Simulation summary

LDA predicts that Cd2ZnMgLi4As4 in I-42m, no. 121 has a mh* (harmonic average over directions) of 0.124 m_0, a G_VRH of 37.57 GPa, an E_VRH of 93.29 GPa, a highest Gamma-point phonon wavenumber of the calculated cell of 382.0 cm^-1, a formation energy referenced to the P-4m2 phases of Li2MgCdAs2 and Li2ZnCdAs2 of 1.637 meV per atom and a Poisson's ratio (Hill) of 0.241. PBEsol gives a thin (110)-oriented layer of Sn4Au5Cu (about 12 Å thick, with In for the outermost Sn) an electronic density of states near the Fermi level (within about 0.2 eV) of 0.398 states/eV per atom. MEAM (force field) predicts that Co2FeMn in P4/mmm, no. 123 has a compression modulus of 198 GPa. HSE06 gives the (11-20) surface of ScTlGeCl6 in P312 (10.0 Å film) an electron affinity χ of 2.96 eV.